DFT results

orthorhombic Pd2ZrHfGe2 (space group Pmn21)
functional: DFT-LDA
remark: doubtful: it includes the strain energy of another functional's geometry
E_mix (ref. ZrPdGe and HfPdGe, both Pnma): 0.578 meV atom⁻¹